Q: What does PET-OMat-S (machine-learned potential) give for ordered Si<sub>0.5</sub>Ge<sub>0.5</sub> (P3m1)?
A: The average volume per atom is 22.0 A^3/atom.